PBEsol+SOC gives CsLiI2 (P4/nmm) a lowest Γ-point phonon frequency excluding acoustic modes (imaginary reported as negative) of 20.60 cm-1.
SevenNet-l3i5 (machine-learned potential) predicts that Mn2CoAl (P4mm) has a lowest Γ-point phonon frequency excluding acoustic modes (imaginary reported as negative) of 201.1 cm-1.
rVV10 gives LaFAt₂ (R3m, no. 160) a lowest Γ-point phonon frequency excluding acoustic modes (imaginary reported as negative) of 48.43 cm-1.
EAM (force field) gives Co2PtNi4 (Imm2) a lowest Γ-point phonon frequency excluding acoustic modes (imaginary reported as negative) of 61.11 cm-1.
PET-OMat-S (machine-learned potential) predicts that LaIrAs2 (R-3m) has a lowest Γ-point phonon frequency excluding acoustic modes (imaginary reported as negative) of 93.50 cm-1.
PET-OMAD-S+D3(BJ) (machine-learned potential) predicts that ScBi₂SbTe₆ (Pm, no. 6) has a lowest Γ-point phonon frequency excluding acoustic modes (imaginary reported as negative) of 45.63 cm-1.
DFT (PBEsol) gives V₂W (P-3m1, no. 164) a lowest Γ-point phonon frequency excluding acoustic modes (imaginary reported as negative) of 195.6 cm-1.
DFT (r2SCAN) predicts that MnAlSi (P4/nmm, no. 129) (remark: doubtful) has a lowest Γ-point phonon frequency excluding acoustic modes (imaginary reported as negative) of 179.9 cm-1.
PET-OMAD-S (machine-learned potential) predicts that ZrNb₂C₂ (Immm, no. 71) has a lowest Γ-point phonon frequency excluding acoustic modes (imaginary reported as negative) of 187.6 cm-1.
PET-OMAD-S+D3(BJ) (machine-learned potential) predicts that Cd₂ZnS₂Te (P3m1, no. 156) has a lowest Γ-point phonon frequency excluding acoustic modes (imaginary reported as negative) of 23.24 cm-1.
DFT (PBEsol) gives PtPdTeSe3 (Pc) a lowest Γ-point phonon frequency excluding acoustic modes (imaginary reported as negative) of 24.63 cm-1.
PET-OMat-S (machine-learned potential) predicts that Y₂Ni₃Cu (P6₃/mmc, no. 194) has a lowest Γ-point phonon frequency excluding acoustic modes (imaginary reported as negative) of 69.83 cm-1.
DFT (PBEsol) predicts that ZrTaC (C2/m, no. 12) has a lowest Γ-point phonon frequency excluding acoustic modes (imaginary reported as negative) of 134.0 cm-1.
MACE-MPA-0 (machine-learned potential) predicts that IrNiSn₄ (P4/mmm, no. 123) has a lowest Γ-point phonon frequency excluding acoustic modes (imaginary reported as negative) of 70.28 cm-1.
SevenNet-0 (machine-learned potential) gives Ni2HfGe2 (P4/nmm) a lowest Γ-point phonon frequency excluding acoustic modes (imaginary reported as negative) of 36.41 cm-1.
MACE-MPA-0 (machine-learned potential) predicts that CrIr₂Rh (I-4m2, no. 119) has a lowest Γ-point phonon frequency excluding acoustic modes (imaginary reported as negative) of 112.0 cm-1.
DFT (PBEsol) gives ScCo6Ge4Si2 (P6/mmm) a lowest Γ-point phonon frequency excluding acoustic modes (imaginary reported as negative) of -120.8 cm-1.
DFT (PBEsol) gives SrSc₄Ni₅ (P4/mmm, no. 123) a lowest Γ-point phonon frequency excluding acoustic modes (imaginary reported as negative) of 48.65 cm-1.
PET-MAD-S 1.6 (machine-learned potential) gives SrPd₂Al (Pmmn, no. 59) a lowest Γ-point phonon frequency excluding acoustic modes (imaginary reported as negative) of 71.36 cm-1.
PET-OMat-S (machine-learned potential) predicts that V5Cr4Ni (P4/mmm) has a lowest Γ-point phonon frequency excluding acoustic modes (imaginary reported as negative) of 40.73 cm-1.
PET-OMat-S (machine-learned potential) gives Y₃Sc₂AlN₆ (C2/m, no. 12) a lowest Γ-point phonon frequency excluding acoustic modes (imaginary reported as negative) of 92.25 cm-1.
DFT (PBEsol) predicts that Hg₂Zn₂SeTe₃ (P3m1, no. 156) has a lowest Γ-point phonon frequency excluding acoustic modes (imaginary reported as negative) of 20.45 cm-1.
PET-MAD-S 1.6 (machine-learned potential) predicts that Zr₂TiGe₂ (P4/mbm, no. 127) has a lowest Γ-point phonon frequency excluding acoustic modes (imaginary reported as negative) of 102.4 cm-1.
DFT (PBEsol) gives Ag₂HgBr₄ (I-42m, no. 121) a lowest Γ-point phonon frequency excluding acoustic modes (imaginary reported as negative) of 27.71 cm-1.
DFT (PBEsol) predicts that MgAgCu₂ (I-4m2, no. 119) has a lowest Γ-point phonon frequency excluding acoustic modes (imaginary reported as negative) of 109.8 cm-1.
DFT (PBEsol) gives W2Mo13 (P-1) a lowest Γ-point phonon frequency excluding acoustic modes (imaginary reported as negative) of 134.4 cm-1.
PET-OMAD-S (machine-learned potential) gives Pd₈Ag (I4/mmm, no. 139) a lowest Γ-point phonon frequency excluding acoustic modes (imaginary reported as negative) of 121.4 cm-1.
DFT (PBEsol) predicts that FeRh3Al2 (P4/mmm) has a lowest Γ-point phonon frequency excluding acoustic modes (imaginary reported as negative) of 118.4 cm-1.
SevenNet-l3i5 (machine-learned potential) predicts that BaSr2FeO5 (Immm) has a lowest Γ-point phonon frequency excluding acoustic modes (imaginary reported as negative) of 63.73 cm-1.
DFT (PBEsol) predicts that Sc₂Cu₂Sn (P4/mbm, no. 127) has a lowest Γ-point phonon frequency excluding acoustic modes (imaginary reported as negative) of 83.09 cm-1.
MACE-MPA-0 (machine-learned potential) gives FePd₃Au (C2/c, no. 15) a lowest Γ-point phonon frequency excluding acoustic modes (imaginary reported as negative) of 48.84 cm-1.
SOGGA predicts that HgN₂ (C2/m, no. 12) (remark: doubtful) has a lowest Γ-point phonon frequency excluding acoustic modes (imaginary reported as negative) of -38.47 cm-1.